DFT results

r2SCAN gives an O atom (bonded to 2 Ga and 1 Zn; 2.54 Å from the defect) at an O vacancy holding one H (charge +1; as H on metal; the missing O was bonded to 1 In, 1 Ga and 1 Zn; nearest metals Ga at 2.0 Å, In at 2.1 Å, Zn at 2.7 Å, In at 3.1 Å and Ga at 3.4 Å) in a-InGaZnO4 cooled at a rate of 270 × 10¹² K/s (remark: such values missed their lab check; a learned potential made the glass) a ¹⁷O NMR quadrupolar coupling parameter C_Q of 5.82 MHz and an electric field gradient asymmetry parameter of 0.66.